Q: What does DFT (PBE) give for CdNiO2 [R-3m] (+2.4% biaxial strain in the (0001) plane)?
A: The perpendicular strain ε⊥ along the (0001) normal is -2.605 %.

Q: What does DFT (PBEsol) give for silicon dioxide [Fddd] (+1% uniaxial strain along [100])?
A: The harmonic average of the effective mass of holes over crystal directions is 2.304 m₀, the total energy per atom referenced to zero strain is 0.468 meV per atom and the stress along the uniaxial loading direction (positive for tension) is 1.244 GPa.

Q: What does PET-OMat-S (machine-learned potential) give for ordered Bi2S1.5Te1.5 [C2/m] (remark: doubtful: it includes the strain energy of another functional's geometry)?
A: The formation energy is -0.2 eV atom⁻¹.

Q: What does DFT (r2SCAN) give for ordered Zr0.25Ti1.75N [Amm2] (-2% uniaxial strain along [001])?
A: The calculated energy gap is 0.0 eV.